{"compound": "GeSi7", "space_group": "I-42m", "method": "HSE06", "calculated band gap [eV]": 1.05}